Computed values

* HfZr2Ti2N5 (C2/m), +1% biaxial strain in the (001) plane: GGA-PBE average volume per atom 11.3 A^3/atom
* W6Mo (Fmmm): PET-OMat-S (machine-learned potential) GH 138.5 GPa, VRH Young's modulus 357.9 GPa, Poisson's ratio (Voigt–Reuss–Hill average) 0.292, polycrystalline P-wave velocity 5.168 km/s, speed of sound (shear waves, polycrystal) 2.801 km/s, θD^el 368.4 K
* Sr3V2O8 (R-3m): PBE+U E_f -3.02 eV/atom
* TiSi3O8 (#122), I-4 order: MACE-MPA-0 (machine-learned potential) E_f -3.00 eV/atom
* vanadium iodide VI2 (#164): PBE+D3(BJ) magnetic moment 1.00 μB/atom
* Ga7AlP8 (P3m1): GGA-PBEsol unit-cell edge length a 3.835 Å, unit cell dimension c 25.28 Å, density 3.935 g/cc, average nearest-neighbor distance ⟨dNN⟩ 2.353 Å
* Ca3BN2Br3 (#155): PET-MAD-S 1.6 (machine-learned potential) average volume per atom 24.9 A^3/atom
* Cu2GaScO4 (P-3m1): GGA-PBEsol GH 50.14 GPa, VRH Young's modulus 135.7 GPa, elastic modulus C11 215.6 GPa, elastic modulus C12 80.62 GPa, elastic modulus C13 108.9 GPa
* ordered Ge0.9Si0.1 (#44): HSE calculated bandgap 0.89 eV
* ferroelectric NaNO2, +1.6% uniaxial strain along [010]: GGA-PBE electron band mass 3.40 m₀
* MoSO6 (#31), at 1.5 GPa: rev-vdW-DF2 volume change -5.682 %
* BaFCl (#216): LDA calculated bandgap 5.81 eV
* barium hafnium silver antimonide BaHfAg2Sb4 (#99): PET-OMAD-S (machine-learned potential) GH 24.75 GPa, VRH Young's modulus 65.26 GPa, elastic modulus C11 88.66 GPa, elastic modulus C12 56.96 GPa, elastic modulus C13 45.22 GPa, elastic modulus C33 73.23 GPa
* Fe3Al2VO8 (C2/m): PBE+U average volume per atom 10.6 A^3/atom
* PtIn2 (Fm-3m), at 4 GPa: r²SCAN mean density of states in a window of roughly ±0.2 eV centred on EF 0.354 states/eV per atom, Fermi-surface average of vF 12.15 10⁵ m/s
* ordered Sn0.3Si0.7 (#160): PET-MAD-S 1.6 (machine-learned potential) average volume per atom 24.3 A^3/atom